First-principles data

Calculations on Ca2GaSnN3 [P21/m] with HSE06 yield a calculated band gap of 1.83 eV.

Calculations on Al2CO [Pna21] with r2SCAN yield a calculated band gap of 3.34 eV.

Calculations on BiScIrO6 [R3] with HSE06 yield a calculated band gap of 1.01 eV.

Calculations on Cu2Ni3S4 [P321] with r²SCAN+rVV10 yield a calculated band gap of 0.00 eV.

With r2SCAN, we obtain for Lu6MnCo9Si2 [P-3m1] a calculated band gap of 0.00 eV.

Calculations on Y2Rh3AuHg2 [Cmmm] with r²SCAN+rVV10 yield a calculated band gap of 0.00 eV.

With r2SCAN, we obtain for BaCoGaN2 [P21/c] a calculated band gap of 0.06 eV.

With HSE06, we obtain for AgCo2O4 [C2/m] a calculated band gap of 0.36 eV.

With r2SCAN, we obtain for Ca5Cu4S7 [P-3m1] a calculated band gap of 1.71 eV.

With r²SCAN+U, we obtain for Au2RuO6 [P-4n2] a calculated band gap of 0.73 eV.

Calculations on Ag2BiIO6 [C2/m] with HSE06 yield a calculated band gap of 2.33 eV.

Calculations on Sr7Tc9O27 [P-31m] with r2SCAN yield a calculated band gap of 0.00 eV.

Calculations on Sc4Si3 [Pnma] with r2SCAN yield a calculated band gap of 0.00 eV.

With r²SCAN+U, we obtain for Cu2NiO3 [C2/m] a calculated band gap of 0.68 eV.

With r²SCAN+U, we obtain for Li2Mn3Rh2O10 [I41] a calculated band gap of 0.97 eV.

With HSE06, we obtain for CaMg(PO4)F [C2/c] a calculated band gap of 7.69 eV.

Calculations on La2NbAg [P2/c] with r2SCAN yield a calculated band gap of 0.00 eV.

With HSE06, we obtain for Ca4Zn2NiO2S5 [C2/m] a calculated band gap of 0.00 eV.

With r²SCAN+U, we obtain for MnSi2B2O8 [P-3] a calculated band gap of 5.55 eV.

Calculations on Ag2ReCl6 [P-31m] with HSE06 yield a calculated band gap of 2.44 eV.

With r²SCAN+rVV10, we obtain for GaTiO2(AsO4) [P-1] a calculated band gap of 3.61 eV.

With HSE06, we obtain for NaRuO2F2 [P-421c] a calculated band gap of 1.54 eV.

With r2SCAN, we obtain for Ca2La4Ni3N6 [Immm] a calculated band gap of 0.00 eV.

Calculations on Ta4SnAs5 [R-3m] with r²SCAN+rVV10 yield a calculated band gap of 0.00 eV.